When huntite-type SmGa3(BO3)4 is calculated with DFT (r2SCAN), the shear modulus of elasticity is 66 GPa and the Young's modulus of elasticity is 178 GPa.